First-principles data

Cl4 Cs2 F2 Ge1(100) slab (I4/mmm), t_film = 7.0 Å / DFT-LDA / electron affinity 3.5 eV
Nb-Ru compound Nb5Ru3 (P4/mmm), neutral missing Nb atom (site 3 of 3), 32 atoms/cell / DFT (PBEsol) / density of states within about 0.4 eV of the Fermi level 1.021 states/eV per atom
beta′-molybdic oxide, Na-for-Mo substitution (6-fold site), sublattice concentration 1/8 / hybrid DFT (HSE06) (remark: doubtful: the cell isn't fully relaxed) / substitution energy 11.6 eV
Nb-Ir compound NbIr (Pmma), (100) slab, t_film = 6.8 Å / PET-OMAD-S (machine-learned potential) / surface energy 2.4 J/m2